According to r2SCAN on HSE06 geometries, Ti(Hf)-V(O) in hafnon (HfO4Si) (charge -2, spin 1, about Cs symmetry, nucleus: Ti with 6 O at 2.21 to 2.55 Å, part of the defect and with the most spin) has a net spin on the atom (in its Voronoi cell) of 1.590 electrons.
According to PBEsol on HSE06 geometries, Ga(Al)-Ti(Al) in AlN (charge 0, spin 1/2, about C1 symmetry, nucleus: Ga with 4 N at 1.93 to 1.96 Å, part of the defect, 3.19 Å from the atom with the most spin) has a net spin on the atom (in its Voronoi cell) of 0.015 electrons.
According to r2SCAN on HSE06 geometries, Ga(Si)-C(i) in 4H-CSi (4H polytype, charge 0, spin 1/2, on the quasi-cubic site of Si, about Cs symmetry, nucleus: C with 4 Si at 1.88 to 1.91 Å, 2.72 Å from the atom with the most spin, mean of 2 alike) has a net spin on the atom (in its Voronoi cell) of 0.047 electrons.
At the PBEsol on HSE06 geometries level, a Re(Si) center in beta-N4Si3 in P63/m (charge +2, spin 1/2, about Cs symmetry, nucleus: Si with 4 N at 1.71 to 1.77 Å, 3.05 Å from the atom with the most spin) shows a net spin on the atom (in its Voronoi cell) of 0.013 electrons.
At the PBEsol on HSE06 geometries level, a Pd(Ga) center in GaP (charge 0, spin 3/2, about Td symmetry, nucleus: Pd with 4 P at 2.36 Å, part of the defect and with the most spin) (remark: the ground state is unsure) shows a net spin on the atom (in its Voronoi cell) of 0.775 electrons.
At the PBEsol on HSE06 geometries level, Sr(Hf)-Y(Hf) in HfO2 in Pca21 (charge 0, spin 1/2, about C1 symmetry, nucleus: Hf with 7 O at 2.06 to 2.20 Å, 2.12 Å from the atom with the most spin) (remark: a lower, rearranged state exists; the electron may be partly the host's own) shows a net spin on the atom (in its Voronoi cell) of -0.013 electrons.
According to DD-PBE0 on HSE06 geometries, Co on Sn's site in rutile SnO2 in P42/mnm (charge 0, spin 1/2, about D2h symmetry, nucleus: Sn with 6 O at 2.05 to 2.08 Å, 3.15 Å from the atom with the most spin, mean of 2 alike) has a net spin on the atom (in its Voronoi cell) of 0.000 electrons.
According to DD-PBE0 on HSE06 geometries, Al(Y)-Ca(Y) in cubic O3Y2 (charge 0, spin 1/2, on the Y site with 6 O at a mean 2.28 Å and the Y site with 6 O at a mean 2.28 Å, about C1 symmetry, nucleus: Y with 6 O at 2.23 to 2.38 Å, 2.28 Å from the atom with the most spin) (remark: a lower, rearranged state exists) has a net spin on the atom (in its Voronoi cell) of -0.007 electrons.
According to HSE06 hybrid DFT, O(i)-O(i) in A-type La2O3 (charge -1, spin 1/2, about C1 symmetry, nucleus: La with 7 O at 2.34 to 2.75 Å, 4.83 Å from the atom with the most spin) (remark: this charge is never the stable one) has a net spin on the atom (in its Voronoi cell) of 0.005 electrons, a net s spin on the atom (in its PAW sphere) of 0.001 electrons, a net p spin on the atom (in its PAW sphere) of 0.002 electrons, a net d spin on the atom (in its PAW sphere) of 0.002 electrons and a net f spin on the atom (in its PAW sphere) of 0.001 electrons.
According to PBEsol on HSE06 geometries, Na on In's site in zinc-blende InP in F-43m (charge -1, spin 1/2, about C3v symmetry, nucleus: P with 3 In at 2.55 to 2.56 Å and 1 Na at 2.79 Å, with the most spin) has a net spin on the atom (in its Voronoi cell) of 0.435 electrons.
According to PBEsol on HSE06 geometries, a Mn(Si) center in zincblende Si0.5Ge0.5 (an ordered alloy, charge +1, spin 1, about Td symmetry, nucleus: Si with 4 Ge at 2.40 Å, 6.8 Å from the atom with the most spin, mean of 12 alike) (remark: may be spin-contaminated) has a net spin on the atom (in its Voronoi cell) of -0.003 electrons.
According to HSE06 hybrid DFT, Co on Si's site in Si2N2O in Cmc21 (charge +1, spin 3, about C1 symmetry, nucleus: Co with 1 O at 1.74 Å and 3 N at 1.80 to 1.91 Å, part of the defect and with the most spin) has a net spin on the atom (in its Voronoi cell) of 3.095 electrons, a net s spin on the atom (in its PAW sphere) of -0.004 electrons, a net p spin on the atom (in its PAW sphere) of 0.079 electrons and a net d spin on the atom (in its PAW sphere) of 2.968 electrons.
At the r2SCAN on HSE06 geometries level, Ga(Zr)-V(O) in baddeleyite (O2Zr) (charge -2, spin 1/2, on the O site with 3 Zr at a mean 2.09 Å, about C1 symmetry, nucleus: Zr with 7 O at 2.09 to 2.27 Å, 3.36 Å from the atom with the most spin) shows a net spin on the atom (in its Voronoi cell) of 0.087 electrons.
At the r2SCAN on HSE06 geometries level, O(C)-Sn(C) in diamond (C) (charge -1, spin 1/2, about C1 symmetry, nucleus: C with 4 C at 1.48 to 1.56 Å, 1.48 Å from the atom with the most spin) shows a net spin on the atom (in its Voronoi cell) of -0.001 electrons.
At the PBEsol on HSE06 geometries level, Hf(Si)-Mg(Si) in α-quartz O2Si in P3221 (charge -1, spin 1/2, about C1 symmetry, nucleus: Si with 4 O at 1.61 to 1.62 Å, 3.14 Å from the atom with the most spin) (remark: HSE06, which gave the structure, may spread the hole too far) shows a net spin on the atom (in its Voronoi cell) of 0.000 electrons.
According to PBEsol on HSE06 geometries, a Pd(Al) center in sapphire (Al2O3) (charge 0, spin 1/2, about C1 symmetry, nucleus: Pd with 6 O at 1.98 to 2.14 Å, part of the defect and with the most spin) has a net spin on the atom (in its Voronoi cell) of 0.562 electrons.
At the PBEsol on HSE06 geometries level, Rh on Ga's site in wurtzite GaN in P63mc (charge 0, spin 1, about C3v symmetry, nucleus: Ga with 4 N at 1.94 to 1.96 Å, 3.22 Å from the atom with the most spin, mean of 3 alike) shows a net spin on the atom (in its Voronoi cell) of 0.007 electrons.
According to DD-PBE0 on HSE06 geometries, Ga on Hf's site next to Ti on Hf's site in HfZrO4 in Pc (polar orthorhombic phase, Hf and Zr in alternate (001) planes, charge 0, spin 1/2, about C1 symmetry, nucleus: Zr with 7 O at 2.03 to 2.25 Å, 2.18 Å from the atom with the most spin) (remark: a lower, rearranged state exists) has a net spin on the atom (in its Voronoi cell) of -0.005 electrons.
At the DD-PBE0 on HSE06 geometries level, Sn(Si)-Cu(i) in Si (charge 0, spin 1/2, about C2v symmetry, nucleus: Si with 3 Si at 2.34 to 2.37 Å, 1 Cu at 2.44 Å and 1 Sn at 2.59 Å, 2.44 Å from the atom with the most spin, mean of 2 alike) (remark: probably depends on the cell's size) shows a net spin on the atom (in its Voronoi cell) of 0.014 electrons.